According to HSE06 hybrid DFT, Ag$_{2}$SiS$_{3}$ (space group No. 14) has a calculated largest E$_{g}$ near the Fermi energy of 2.533 eV and a calculated gap between the highest occupied and lowest unoccupied levels of 2.533 eV.